First-principles data

crystal, symmetry, system, theory, remark, result
monoclinic ZrO2, P21/c, "C on O's site next to a vacancy of O, in its lowest form at each charge", hybrid DFT (HSE06), its two charges lie on unlike sites or axes; not checked against measurements, "(−/2−) level relative to the valence band maximum 4.74 eV; pressure coefficient of the (-1/-2) transition level relative to the valence band maximum 9 meV/GPa; d(E_C − E_T)/dp, -1/-2 level -12 meV/GPa"
cubic dysprosia, -, point defect Clᵢ, r2SCAN with HSE06 band edges, a lower state may be missing; the guest may have taken a host atom's site; a charge may not be stable; the host's gap may be too narrow; the carriers probably lie mostly on the host's atoms; 4f levels left out, (+/0) level relative to the valence band maximum 1.39 eV; (+/0) level's depth below the conduction band minimum 4.06 eV; (0/−) level relative to the valence band maximum 1.59 eV; (0/−) level's depth below the conduction band minimum 3.86 eV
beta-silicon nitride, -, point defect Ti_{Si}, hybrid DFT (HSE06), less sure for a partly filled d or f shell; the host's gap may be too narrow; this method missed its lab check, (0/−) level relative to the valence band maximum 3.58 eV; (0/−) level's depth below the conduction band minimum 2.19 eV
substitutional rhenium on the tungsten sublattice of a suspended 2H-WSe₂ monolayer at 2% compressive biaxial strain, -, -, r2SCAN+rVV10 + spin-orbit coupling, such values missed their lab check, (+/0) level relative to the valence band maximum 0.83 eV; (+/0) level's depth below the conduction band minimum 0.59 eV; (+1/0) transition level referenced to vacuum -4.19 eV; (0/−) level relative to the valence band maximum 1.52 eV; (0/−) level's depth below the conduction band minimum -0.10 eV; (0/-1) transition level referenced to vacuum -3.51 eV
Zn interstitial in a-Si₃N₄, -, mean over cells' lowest sites, DFT (r2SCAN), "not checked against measurements; a learned potential made the glass; the guest binds to a flaw of the glass in some cells; a charge between them is left out, as it didn't stay on the guest", (2+/0) level relative to the valence band maximum 1.30 eV
bromellite (beryllia), -, point defect P_{Be}, hybrid DFT (HSE06), a charge may not be stable; the host's gap may be too narrow, (+/0) level relative to the valence band maximum 5.69 eV; (+/0) level's depth below the conduction band minimum 3.87 eV; (0/−) level relative to the valence band maximum 5.82 eV; (0/−) level's depth below the conduction band minimum 3.75 eV
Hf-substitutional Nb in freestanding ML 1T-HfS₂, -, -, r2SCAN+rVV10, such values missed their lab check, (+/0) level relative to the valence band maximum 0.82 eV; (+/0) level's depth below the conduction band minimum 0.80 eV; (+1/0) transition level referenced to vacuum -5.89 eV; (0/−) level relative to the valence band maximum 1.38 eV; (0/−) level's depth below the conduction band minimum 0.25 eV; (0/-1) transition level referenced to vacuum -5.33 eV
Mo–Se divacancy in freestanding monolayer 2H-MoSe₂, -, -, r2SCAN+rVV10, such values missed their lab check, (+/0) level relative to the valence band maximum 0.04 eV; (+/0) level's depth below the conduction band minimum 1.53 eV; (+1/0) transition level referenced to vacuum -5.54 eV; (0/−) level relative to the valence band maximum 0.84 eV; (0/−) level's depth below the conduction band minimum 0.73 eV; (0/-1) transition level referenced to vacuum -4.74 eV
bixbyite indium(III) oxide, -, "point defect Oᵢ, net spin 0 μB at charge +2 and 1 μB at charge +1, in a metastable form at charge +2", DFT (r2SCAN), one charge would lose its carrier to a band; this method missed its lab check, (2+/+) level relative to the valence band maximum -0.30 eV; (2+/+) level's depth below the conduction band minimum 1.97 eV
interstitial O in amorphous In-Ga-Zn oxide (In:Ga:Zn = 5:1:6), -, "at a site where it rests at charge 0 as a peroxide ion, with O bonded to Zn at 2.15 Å, In at 2.26 Å, Zn at 2.45 Å, and O bonded to Zn at 2.01 Å, In at 2.23 Å, Ga at 2.32 Å", hybrid DFT (HSE06), "a learned potential made the glass; not checked against measurements, and a related check on crystals missed; one site in one model", (0/2−) level relative to the valence band maximum 1.68 eV
zinc-blende Ge₀.₅Si₀.₅, -, point defect Zn_{Si}, r2SCAN with HSE06 band edges, may be too deep; only probably shallow, (0/−) level relative to the valence band maximum 0.23 eV; (0/−) level's depth below the conduction band minimum 0.86 eV
4H-SiC, P63mc, "interstitial Co, in its lowest form at each charge", DD-r2SCAN, not checked against measurements, "(+/−) level relative to the valence band maximum 2.15 eV; pressure coefficient of the (+1/-1) transition level relative to the valence band maximum -1 meV/GPa; d(E_C − E_T)/dp, +1/-1 level 4 meV/GPa"
molybdenite (molybdenum disulphide), #194, point defect Tiᵢ, r2SCAN+rVV10 with HSE06 band edges, not converged with the cell's size; a lower state may be missing; less sure for a partly filled d or f shell, (+/0) level relative to the valence band maximum 1.46 eV; (+/0) level's depth below the conduction band minimum 0.02 eV
monoclinic HfO2, P21/c, "interstitial Hf, net spin 1 μB at charge +1 and 0 μB at charge 0, in a metastable form at charge 0", DD-r2SCAN, -, (+/0) level relative to the valence band maximum 5.48 eV; (+/0) level's depth below the conduction band minimum 1.10 eV
Hf vacancy (V_Hf) in an unsupported 1T-HfSe₂ monolayer, -, -, r2SCAN+rVV10, the carrier is lower when delocalised; the same atoms are lower as another defect; such values missed their lab check, (2+/0) level relative to the valence band maximum -0.46 eV; (2+/0) level's depth below the conduction band minimum 1.42 eV; (+2/0) transition level referenced to vacuum -6.36 eV
C-for-O substitution in a freestanding monolayer of SnO, -, -, dielectric-dependent range-separated hybrid r2SCAN, such values missed their lab check, (0/−) level relative to the valence band maximum 2.50 eV; (0/−) level's depth below the conduction band minimum 3.12 eV; (0/-1) transition level referenced to vacuum -4.55 eV; (−/2−) level relative to the valence band maximum 3.85 eV; (−/2−) level's depth below the conduction band minimum 1.77 eV; (-1/-2) transition level referenced to vacuum -3.20 eV